compound; space group; theory; result; lab value
HfPdSi; P-6m2; HSE06; calculated band gap 0.00 eV; -
pyrite-type titanium dioxide; -; MACE-MPA-0 (machine-learned potential); formation energy -2.98 eV/atom; TiO2 (phase not stated): formation enthalpy = -218 kcal/mol (291 K, crystalline)